DFT results

Formula, Space group, Case, Functional, Remark, Surface energy [J/m²]
CuP₂(001) surface, P2₁/c, 13.7-Å-thick slab, DFT-PBEsol, -, 1.3
YB₆(111) surface, Pm3̄m, 9.5-Å-thick slab, DFT-r2SCAN, doubtful: it includes the strain energy of another functional's geometry, 1.4